Calculated properties

crystal, case, theory, remark, net growth per cycle (GPC) of Cu at 300 °C [atoms/nm²]
thermal ALD of Cu on Cu(111) using Cu(hfac)(cod) followed by CH3CH2OH, "doses: 10 Pa for 2 s then 100 Pa for 10 s, with 5 s purges, cod: 1,5-cyclooctadiene, hfac: hexafluoroacetylacetonate", a mean-field microkinetic model on r2SCAN+rVV10//rev-vdW-DF2 (worse than guessing on published processes), "this model missed its lab check; the precursor already loosens a ligand as it lands; the model has no sink for the precursor's carbon, so any that stays limits growth; no growth of Cu, with solid C favoured; that may be false, as this functional puts deposition too far uphill; not yet steady; a gap in growth may be false, as a full layer can jam in the model", 0.047